Calculated properties

## unsupported 5-cation-layer HfO2 (111) slab cleaved from the monoclinic P21/c phase, with 1 × (O replaced by 2 Cl) on each face per 49 Å² cell
r2SCAN+rVV10 results
remark: not checked against measurements
bond length averaged over cation layer 1 as counted from each of the two surfaces: 2.157 Å
bond length averaged over cation layer 2 as counted from each of the two surfaces: 2.127 Å
bond length averaged over cation layer 3 as counted from each of the two surfaces: 2.125 Å

## reaction TiBr4(g) + 3/2 SiH3Cl(g) → TiSi(s) + 1/2 SiHCl3(g) + 4 HBr(g)
CCSD(T) with measured sublimation enthalpies and rev-vdW-DF2's formation energy of the solid results
heat of reaction at 298 K (ΔH): 2.45 eV

## InGaZnO4 (amorphous, low density, 5.53 g/cm³), In atom (bonded to 5 O; 2.84 Å from the defect) at interstitial H (charge +1; as a hydroxyl; nearest metals Ga at 2.3 Å, In at 2.8 Å, In at 2.9 Å, In at 3.2 Å and In at 3.3 Å)
LAK on r2SCAN geometries results
remark: such values missed their lab check, which had only other elements; a learned potential made the glass; the sign means little, as η is near 1
C_Q(¹¹⁵In): 109 MHz

## polar Pca2₁ Hf0.5Zr0.5O2 containing Ca on 3.12% of cation sites together with compensating O-site vacancies on 1.56% of O sites, (111) film at +2% biaxial strain, one quasi-random Zr16Hf15CaO63 cell
HSE06 on r2SCAN+rVV10 geometries results
remark: not checked against measurements
computed energy gap (counting any defect levels): 5.10 eV

## pristine Ru(0001), C atom (in C12H13Ru; bonded to H and 2 C, and to 2 Ru of the surface; one of 2 alike) of reacted (benzene)(1,3-cyclohexadiene)ruthenium (split into C12H13Ru (on Ru) and H (on Ru)), coverage 0.99 per nm²
r2SCAN ΔSCF on r2SCAN+rVV10 geometries results
remark: its lab check passed, but had no case like this; other products may be lower
EB(C 1s) (EF = 0, calibrated to one experimental line): 284.69 eV

## third transition state in the aqueous cleavage of the Si-N bond of Si(NH2)3-N(SiH3)2 (a cluster model of silicon nitride) by HF with acetic acid, 3 further explicit waters, etchant at 1 mol/L, its parts already together, associative path; at this point: Si-O forms
ωB97M-V/SMD//B3LYP-D4 results
Wiberg bond index of the Si–N bond to the leaving group: 0.68
IAO partial charge of the central Si: 1.76 e
leaving-nitrogen IAO charge: -1.33 e
Wiberg bond index (WBI) for the incipient Si–O bond: 0.12

## gas-phase reaction SiH3I → SiHI + H2
r2SCAN-D4//PBE0-D3(BJ) results
remark: the same calculation in ωB97M-V missed its lab check on main-group barriers
enthalpy of activation at 298 K for a single step: 230.1 kJ mol⁻¹

## cubic diamond (carbon), Al(C), charge +1, 2 unpaired electrons
DFT (r2SCAN) results
remark: rough, as its spin state depends on the k-points
distance between Al and its nearest C neighbour: 1.76 Å
2nd to 4th shortest Al–C interatomic distance: 1.80 Å

## RhSi (Pnma), (111) surface, outer planes as cut: Si/Rh/Si2/Rh at depths of 0.0/0.2/0.3/0.4 Å, axes: 5.6 × 3.1 × 6.4 Å
r2SCAN+rVV10//rev-vdW-DF2 results
remark: not checked against measurements
surface energy γ (at mid-range chemical potentials): 2.10 J/m^2

## the reaction SiClOCH3* → SiOCH3* + Cl* on Si-terminated TaSi2(10-12)
rev-vdW-DF2 results
r(Si···Cl) of the scissile bond in the transition structure: 2.35 Å
ν_imag of the transition state (magnitude, slab frozen): 41 cm^-1
transition-state net Bader charge of the adsorbate: -0.52 e
zero-point energy correction to the forward activation energy: -0.02 eV

## a-In–Ga–Zn–O with cation ratio In:Ga:Zn = 4:2:3, Ga atom (neighbours O at 1.82, 1.84 and 1.86 Å; nearest metal Zn at 2.81 Å; 1.65 Å from the defect) with the most spin in its sphere at an O vacancy (charge +1; the missing O was bonded to 1 In, 1 Ga and 1 Zn; nearest metals Ga at 1.7 Å, In at 2.0 Å, Zn at 2.3 Å, In at 3.2 Å and Zn at 3.4 Å)
DFT (r2SCAN) results
remark: not checked against measurements; a learned potential made the glass; this method's Ga and In couplings were 30 to 70% too small in two measured radicals; the isotropic part lacks core polarization; this form is never the stable one in HSE06
a_iso for ⁶⁹Ga: 1078 MHz
⁶⁹Ga hyperfine tensor eigenvalue closest to zero: 1016 MHz
⁶⁹Ga HFC tensor principal value of intermediate magnitude: 1019 MHz
principal ⁶⁹Ga hyperfine coupling constant of largest magnitude: 1200 MHz

## Co substituting for Al at the Σ3 (111)[1-10] symmetric tilt grain boundary in RuAl with the CsCl structure, one solute atom per 0.62 nm²
DFT (r2SCAN) results
remark: not checked against measurements; the fracture surfaces are metastable
solute-induced change in the work of separation per solute atom in the Rice-Wang model, lowest-energy site on either fracture surface (negative = embrittling): -0.12 eV
ΔW_sep per unit area with the solute on its preferred fracture surface, at the most stable site: -0.03 J/m^2
solute segregation energy to the free surface of RuAl, substitutional bulk reference, most favourable site on either fracture surface (negative favours segregation): -0.31 eV

## the gas-phase reaction GeCl3(NiPr2) → GeCl3 + NiPr2
ωB97M(2)//PBE0-D3(BJ) results
remark: not checked against measurements
DH_298 (bond dissociation enthalpy): 307.7 kJ mol⁻¹

## a-In-Zn-O (cation ratio In:Zn = 1:3), O atom (bonded to 1 In and 3 Zn; 2.65 Å from the defect) at interstitial H (charge +1; as a hydroxyl; nearest metals Zn at 2.3 Å, Zn at 2.3 Å, Zn at 2.5 Å, Zn at 2.5 Å and In at 2.6 Å)
DFT (r2SCAN) results
remark: such values missed their lab check; a learned potential made the glass
¹⁷O quadrupolar coupling constant C_Q: 3.01 MHz
EFG tensor asymmetry: 0.65

## pristine Cu(111), C atom (bonded to 2 F and C, and to Cu of the surface; one of 2 alike) of intact adsorbed hexafluorobutadiene, coverage 1.14 per nm²
PBEsol ΔSCF on r2SCAN+rVV10 geometries results
remark: its lab check passed, but had no case like this
EB(C 1s) (EF = 0, calibrated to one experimental line): 287.58 eV

## splitting of the germanium–hydrogen bond of GeH(SiH3)(OH)–H (a cluster mimicking SiGe) by HF dissolved in water, 3 further explicit waters, etchant at 1 mol/L, associative path
ωB97M-V/SMD//B3LYP-D4 results
remark: this method missed its lab check; ωB97M-V's barriers for Ge and SiGe are far above those from measured etch rates
ΔE‡_elec(gas) contribution to ΔG‡ (25 °C): 121.1 kJ mol⁻¹
implicit solvation contribution to the free energy barrier at 25 °C: -37.5 kJ mol⁻¹
zero-point energy contribution to the Gibbs free energy of activation at 25 °C: -4.4 kJ mol⁻¹
thermal enthalpy component of the free energy barrier at 25 °C: -0.1 kJ mol⁻¹
entropic contribution (−TΔS‡) to the Gibbs free energy of activation at 25 °C: 49.1 kJ mol⁻¹